tetragonal (P42/nmc) HfO2 co-doped with 6.25 at.% Sc and 3.12 at.% Mo (cation basis) (no applied stress, one SQS realization with cell contents Hf29Sc2MoO64) was studied in r2SCAN+rVV10 (remark: this method missed its lab check), where its mean static permittivity (at fixed strain) equals 57.6, its lowest principal static permittivity (at fixed strain) equals 18.4, its middle principal static permittivity (at fixed strain) equals 75.9 and its highest principal static permittivity (at fixed strain) equals 78.7.

CaO in the rock-salt structure with Zn occupying 2 of the 16 Ca sites in the cell (one quasi-random cell, stress-free, space group Fmmm, pseudocubic axes a ≤ b ≤ c, single domain at 0 K and fixed strain) was studied in LDA (remark: the same calculation in r2SCAN+rVV10 missed its lab check; functionals disagree on whether it's polar), where its mean static permittivity equals 48.1, its static permittivity along a equals 54.6, its static permittivity along b equals 54.6 and its static permittivity along c equals 35.2.

an anatase-type TiO2–HfO2 superlattice with (001) stacking (2/1 period, free-standing, C2/c, ideal anatase parent axes, a ≤ b, one domain at 0 K, constant strain) was studied in r2SCAN+rVV10 with PBEsol's Born charges and ε∞ (remark: this method missed its lab check), where its mean static permittivity equals 37.7, its static permittivity normal to the layers equals 20.3, its static permittivity along a equals 46.3, its static permittivity along b equals 46.3 and its static permittivity along c equals 20.4.

a superlattice of alternating (111) layers of perovskite CaTiO3 and CaHfO3 (2 and 2 cation planes in turn, stress-free, space group Pc, pseudocubic axes a ≤ b ≤ c, single domain at 0 K and fixed strain) was studied in PBEsol (remark: the same calculation in r2SCAN+rVV10 missed its lab check; r2SCAN+rVV10 overestimates undoped CaTiO3's permittivity), where its mean static permittivity equals 76.1, its static permittivity normal to the layers equals 60.5, its static permittivity along a equals 83.6, its static permittivity along b equals 72.3 and its static permittivity along c equals 72.3.

Within r2SCAN+rVV10 with PBEsol's Born charges and ε∞, anatase TiO2 co-doped with 1 Zn substituting for Ti and 2 interstitial H per 16 formula units (most stable of the configurations tested, unstressed P1 structure, axes as in ideal anatase with a ≤ b, single-domain constant-strain values at 0 K) (remark: this method missed its lab check) is found to have a mean static permittivity of 48.6, a static permittivity along a of 58.3, a static permittivity along b of 62.0 and a static permittivity along c of 25.4.

Hf0.5Zr0.5O2 with the monoclinic P21/c structure, Tm acceptors on 6.25% of the cation sublattice, O-site vacancies (1.56%) providing charge compensation (no applied stress, one SQS realization with cell contents Hf15Zr15Tm2O63) was studied in PBEsol, where its mean static permittivity (at fixed strain) equals 18.9, its lowest principal static permittivity (at fixed strain) equals 16.0, its middle principal static permittivity (at fixed strain) equals 19.5 and its highest principal static permittivity (at fixed strain) equals 21.2.

SrTiO3 in the perovskite structure with 1 Ca and 1 Hf substituting for Sr and Ti, respectively, per 8 f.u. (monodomain at 0 K and constant strain, one unstressed quasi-random configuration, SG P1, pseudocubic lattice parameters a ≤ b ≤ c) was studied in r2SCAN+rVV10 with PBEsol's Born charges and ε∞ (remark: this method missed its lab check; the perovskite cell's tilts and polarity may come from its cation order; functionals disagree over twofold along one direction; the cell is polar, so this may be a frozen ferroelectric's response; omits the quantum motion that keeps real SrTiO3 non-polar), where its mean static permittivity equals 124, its static permittivity along a equals 124, its static permittivity along b equals 161 and its static permittivity along c equals 87.1.

vanadium and nitrogen co-doped monoclinic HfO2 (P21/c) with cation-site and anion-site dopant fractions of 12.5% and 6.25% respectively (no applied stress, one SQS realization with cell contents Hf28V4O60N4) was studied in r2SCAN, where its mean static permittivity (at fixed strain) equals 20.4, its lowest principal static permittivity (at fixed strain) equals 17.9, its middle principal static permittivity (at fixed strain) equals 21.0 and its highest principal static permittivity (at fixed strain) equals 22.3.

ZrO2 with the monoclinic P21/c structure, Nd acceptors on 6.25% of the cation sublattice, O-site vacancies (1.56%) providing charge compensation (in-plane cell vectors of the polar phase's (001) plane scaled by 0% biaxial strain, own orientation of lowest energy, one special quasi-random Zr30Nd2O63 cell) was studied in PBEsol (remark: not checked against measurements), where its mean static permittivity (at fixed strain) equals 20.9, its static permittivity normal to the film (at fixed strain, with its long axis along the film's normal and its twofold axis in the film's plane) equals 17.4, its mean optical permittivity equals 5.28, its lowest principal static permittivity (at fixed strain) equals 17.2, its middle principal static permittivity (at fixed strain) equals 22.3 and its highest principal static permittivity (at fixed strain) equals 23.2.

polar orthorhombic (Pca21) HfO2 with Mg on 6.25% of the cation sites and Nb on 12.5% of the cation sites (stress-free, one quasi-random Hf26Nb4Mg2O64 cell) was studied in PBEsol, where its mean static permittivity (at fixed strain) equals 24.5, its static permittivity along the long axis a (at fixed strain) equals 21.9, its static permittivity along b (at fixed strain) equals 26.9 and its static permittivity along the polar axis c (at fixed strain) equals 24.9.

Within LDA, tetragonal (P42/nmc) Hf0.5Zr0.5O2 with Li on 6.25% of the cation sites and compensating vacancies on 4.69% of the O sites (stress-free, one quasi-random Hf15Zr15Li2O61 cell) (remark: the same calculation in r2SCAN+rVV10 missed its lab check; the tetragonal cell is distorted, and is tetragonal only on average; the cell is held, and may deform if free; the atoms moved further after the cell was relaxed, which leaves some stress; nearer to cubic than to tetragonal) is found to have a mean static permittivity (at fixed strain) of 39.0, a lowest principal static permittivity (at fixed strain) of 25.3, a middle principal static permittivity (at fixed strain) of 31.4 and a highest principal static permittivity (at fixed strain) of 60.3.

Within r2SCAN, tetragonal (P42/nmc) HfO2 co-doped with 3.12 at.% Ba and 6.25 at.% Ta (cation basis) (no applied stress, one SQS realization with cell contents Hf29Ta2BaO64) (remark: the same calculation in r2SCAN+rVV10 missed its lab check; the tetragonal cell is distorted, and is tetragonal only on average) is found to have a mean static permittivity (at fixed strain) of 30.3, a lowest principal static permittivity (at fixed strain) of 23.2, a middle principal static permittivity (at fixed strain) of 32.3 and a highest principal static permittivity (at fixed strain) of 35.4.

Within LDA, the anatase polymorph of TiO2 with 1 Sc and 1 P incorporated substitutionally at Ti sites for every 16 formula units (most stable of the configurations tested, unstressed P1 structure, axes as in ideal anatase with a ≤ b, single-domain constant-strain values at 0 K) (remark: the same calculation in r2SCAN+rVV10 missed its lab check; the cell is polar, so this may be a frozen ferroelectric's response) is found to have a mean static permittivity of 44.6, a static permittivity along a of 57.2, a static permittivity along b of 53.8 and a static permittivity along c of 22.7.

HfO2 (polar orthorhombic, No. 29) doped with Y and V on 9.38% and 9.38% of the cation sites respectively (no applied stress, one SQS realization with cell contents Hf26Y3V3O64) was studied in r2SCAN (remark: the polar phase is strongly distorted; the cell is held, and may deform if free; linear only in small fields; functionals disagree widely), where its mean static permittivity (at fixed strain) equals 31.7, its static permittivity along the long axis a (at fixed strain) equals 24.7, its static permittivity along b (at fixed strain) equals 32.7 and its static permittivity along the polar axis c (at fixed strain) equals 37.6.

CaTiO3 in the perovskite structure with 6 Nd and 6 Al substituting for Ca and Ti, respectively, per 8 f.u. (one SQS realization, stress-free, space group Pm, pseudocubic lattice axes a ≤ b ≤ c, monodomain at 0 K, mechanically clamped) was studied in LDA (remark: the same calculation in r2SCAN+rVV10 missed its lab check; r2SCAN+rVV10 overestimates undoped CaTiO3's permittivity), where its mean static permittivity equals 26.2, its static permittivity along a equals 29.4, its static permittivity along b equals 24.8 and its static permittivity along c equals 24.2.

polar orthorhombic (Pca21) HfO2 with Y on 6.25% of the cation sites and H on 3.12% of the anion sites (stress-free, one quasi-random Hf30Y2O62H2 cell) was studied in HSE06, where its mean static permittivity (at fixed strain) equals 20.6, its static permittivity along the long axis a (at fixed strain) equals 18.1, its static permittivity along b (at fixed strain) equals 21.9 and its static permittivity along the polar axis c (at fixed strain) equals 21.9.

Al/Cl co-substituted polar orthorhombic Hf0.5Zr0.5O2, Al at 6.25% of the cation sublattice and Cl at 3.12% of the anion sublattice (no applied stress, one SQS realization with cell contents Hf15Zr15Al2O62Cl2) was studied in r2SCAN+rVV10, where its mean static permittivity (at fixed strain) equals 23.8, its static permittivity along the long axis a (at fixed strain) equals 19.1, its static permittivity along b (at fixed strain) equals 25.4 and its static permittivity along the polar axis c (at fixed strain) equals 27.0.

Within LDA, monoclinic (P21/c) HfO2 with Sc on 3.12% of the cation sites and P on 3.12% of the cation sites (stress-free, one quasi-random Hf30ScPO64 cell) is found to have a mean static permittivity (at fixed strain) of 17.0, a lowest principal static permittivity (at fixed strain) of 14.5, a middle principal static permittivity (at fixed strain) of 17.4 and a highest principal static permittivity (at fixed strain) of 19.1.

a superlattice of alternating (111) layers of perovskite SrZrO3 and BaZrO3 (stress-free P-1 phase, 2/2 cation-plane repeat, pseudocubic a ≤ b ≤ c, monodomain, clamped (constant strain) at 0 K) was studied in r2SCAN+rVV10 with PBEsol's Born charges and ε∞ (remark: not checked against measurements), where its mean static permittivity equals 43.6, its static permittivity normal to the layers equals 60.0, its static permittivity along a equals 42.9, its static permittivity along b equals 44.2 and its static permittivity along c equals 43.7.

tetragonal (P42/nmc) Hf0.5Zr0.5O2 with Al on 9.38% of the cation sites and V on 9.38% of the cation sites (stress-free, one quasi-random Hf13Zr13Al3V3O64 cell) was studied in r2SCAN+rVV10 (remark: this method missed its lab check; the tetragonal cell is distorted, and is tetragonal only on average), where its mean static permittivity (at fixed strain) equals 27.8, its lowest principal static permittivity (at fixed strain) equals 18.4, its middle principal static permittivity (at fixed strain) equals 27.9 and its highest principal static permittivity (at fixed strain) equals 37.2.

polar orthorhombic (Pca21) ZrO2 with Sc on 12.5% of the cation sites and compensating vacancies on 3.12% of the O sites ((001) film at -2% biaxial strain, one quasi-random Zr28Sc4O62 cell) was studied in PBEsol (remark: not checked against measurements; the polar phase is strongly distorted; linear only in small fields), where its mean static permittivity (at fixed strain) equals 37.2, its static permittivity normal to the film (at fixed strain) equals 60.7, its static permittivity along the long axis a (at fixed strain) equals 22.6, its static permittivity along b (at fixed strain) equals 28.3 and its static permittivity along the polar axis c (at fixed strain) equals 60.7.

Within r2SCAN+rVV10 with PBEsol's Born charges and ε∞, a (001) superlattice of perovskite SrTiO3 and SrHfO3 (2 and 2 cation planes in turn, stress-free, space group Pmc21, pseudocubic axes a ≤ b, single domain at 0 K and fixed strain) (remark: this method missed its lab check; the cell is polar, so this may be a frozen ferroelectric's response; omits the quantum motion that keeps real SrTiO3 non-polar) is found to have a mean static permittivity of 37.1, a static permittivity normal to the layers of 42.3, a static permittivity along a of 34.5, a static permittivity along b of 34.5 and a static permittivity along c of 42.3.

ZrO2 (polar orthorhombic, No. 29) doped with Sc and Mo on 12.5% and 6.25% of the cation sites respectively (no applied stress, one SQS realization with cell contents Zr26Sc4Mo2O64) was studied in LDA, where its mean static permittivity (at fixed strain) equals 26.0, its static permittivity along the long axis a (at fixed strain) equals 21.8, its static permittivity along b (at fixed strain) equals 28.2 and its static permittivity along the polar axis c (at fixed strain) equals 28.1.

TiO2 (anatase, 16 f.u. cell, 1 C in place of Ti) (stress-free, space group P1, the ideal anatase cell's axes a ≤ b, single domain at 0 K and fixed strain) was studied in PBEsol (remark: the same calculation in r2SCAN+rVV10 missed its lab check; the cell is polar, so this may be a frozen ferroelectric's response), where its mean static permittivity equals 44.1, its static permittivity along a equals 49.7, its static permittivity along b equals 56.7 and its static permittivity along c equals 25.9.

Within r2SCAN+rVV10, polar orthorhombic (Pca21) Hf0.5Zr0.5O2 with Y on 6.25% of the cation sites and W on 3.12% of the cation sites (stress-free, one quasi-random Zr15Hf14Y2WO64 cell) is found to have a mean static permittivity (at fixed strain) of 23.7, a static permittivity along the long axis a (at fixed strain) of 20.6, a static permittivity along b (at fixed strain) of 25.9 and a static permittivity along the polar axis c (at fixed strain) of 24.6.

Within r2SCAN+rVV10, Pca2₁ HfO2 with 6.25% Lu on cation sites, compensated by vacancies on 1.56% of O sites (film orientation (001), +2% biaxial strain, Hf30Lu2O63 simulation cell, one quasi-random structure) (remark: not checked against measurements) is found to have a mean static permittivity (at fixed strain) of 22.9, a static permittivity normal to the film (at fixed strain) of 23.4, a mean optical permittivity of 4.66, a static permittivity along the long axis a (at fixed strain) of 19.8, a static permittivity along b (at fixed strain) of 25.6 and a static permittivity along the polar axis c (at fixed strain) of 23.4.

Within r2SCAN, scandium and chlorine co-doped monoclinic ZrO2 (P21/c) with cation-site and anion-site dopant fractions of 6.25% and 3.12% respectively (no applied stress, one SQS realization with cell contents Zr30Sc2O62Cl2) is found to have a mean static permittivity (at fixed strain) of 20.8, a lowest principal static permittivity (at fixed strain) of 17.3, a middle principal static permittivity (at fixed strain) of 22.0 and a highest principal static permittivity (at fixed strain) of 23.1.

tantalum and nitrogen co-doped monoclinic Hf0.5Zr0.5O2 (P21/c) with cation-site and anion-site dopant fractions of 12.5% and 6.25% respectively (no applied stress, one SQS realization with cell contents Hf14Zr14Ta4O60N4) was studied in PBEsol, where its mean static permittivity (at fixed strain) equals 20.7, its lowest principal static permittivity (at fixed strain) equals 17.0, its middle principal static permittivity (at fixed strain) equals 22.2 and its highest principal static permittivity (at fixed strain) equals 22.9.

P21/c HfO2 with 3.12% of the cations replaced by Si and 3.12% by Ce (no applied stress, one SQS realization with cell contents Hf30SiCeO64) was studied in LDA, where its mean static permittivity (at fixed strain) equals 18.2, its lowest principal static permittivity (at fixed strain) equals 15.3, its middle principal static permittivity (at fixed strain) equals 18.4 and its highest principal static permittivity (at fixed strain) equals 21.1.

rutile TiO2 with 1 Ti replaced by Y and 1 interstitial lithium in a supercell of 16 formula units (lowest-energy configuration found, relaxed to zero stress, space group P1, ideal rutile axes with a ≤ b, single domain at 0 K and constant strain) was studied in PBEsol (remark: the same calculation in r2SCAN+rVV10 missed its lab check; the rutile cell can't hold a distortion that may lower it; undoped rutile TiO2 comes out much too soft), where its mean static permittivity equals 168, its static permittivity along a equals 117, its static permittivity along b equals 115 and its static permittivity along c equals 271.

tetragonal (P42/nmc) Hf0.5Zr0.5O2 co-doped with 6.25 at.% Ga and 6.25 at.% P (cation basis) (no applied stress, one SQS realization with cell contents Hf14Zr14Ga2P2O64) was studied in r2SCAN+rVV10 (remark: this method missed its lab check; the tetragonal cell is distorted, and is tetragonal only on average), where its mean static permittivity (at fixed strain) equals 29.1, its lowest principal static permittivity (at fixed strain) equals 19.8, its middle principal static permittivity (at fixed strain) equals 30.7 and its highest principal static permittivity (at fixed strain) equals 36.7.

Within LDA, polar orthorhombic (Pca21) HfO2 with Sr on 3.12% of the cation sites and Mo on 3.12% of the cation sites (stress-free, one quasi-random Hf30SrMoO64 cell) is found to have a mean static permittivity (at fixed strain) of 22.5, a static permittivity along the long axis a (at fixed strain) of 20.4, a static permittivity along b (at fixed strain) of 24.7 and a static permittivity along the polar axis c (at fixed strain) of 22.5.